DFT results

DFT (r2SCAN) predicts that Ti4CoCu8Al3 (P4/mmm, #123) (+1.6% biaxial strain parallel to (001), zero out-of-plane strain) (remark: doubtful) has an E_strained − E_unstrained of 6.176 meV atom⁻¹ and a ⟨σ_∥⟩ (tension positive) of 4.432 GPa.
DFT (r2SCAN) gives SrCaMg4Al4N8 (P1, #1) (+2.25% biaxial strain parallel to (001), zero out-of-plane strain) an E_strained − E_unstrained of 11.60 meV atom⁻¹ and a ⟨σ_∥⟩ (tension positive) of 6.712 GPa.
PET-OMat-S (machine-learned potential) predicts that In3Al2P2Sb3 (R3m, #160) (+2.4% strain applied along the [1-100] axis) has an E_strained − E_unstrained of 3.518 meV atom⁻¹ and a uniaxial stress (tension positive) of 1.561 GPa.
DFT (r2SCAN) gives KSeO4 (P-1, #2) (+2.25% [100] uniaxial strain, lateral dimensions fixed) an E_strained − E_unstrained of 0.273 meV atom⁻¹ and a uniaxial stress (tension positive) of 0.595 GPa.